First-principles data

Within PET-OMat-S+D3(BJ) (machine-learned potential), YClIBr [C2] is found to have a formation energy of -2.17 eV per atom.
Within DFT-HSE06, Al2 As3 Ga3 N2 [R3m, rhombohedral] is found to have a formation energy of -0.23 eV per atom.